{"formula": "Ba4Ir2O9", "sg": "P-3m1", "case": "Se substituting for O (6-fold site), 1 in 18", "xc": "HSE06 hybrid DFT", "N(E) within ~0.4 eV of EF [states/eV per atom]": 0.024, "near-EF spin polarization [%]": -43.12, "total spin moment per cell [μB]": 6, "maximum spin magnetic moment on a single atom [μB]": 0.975}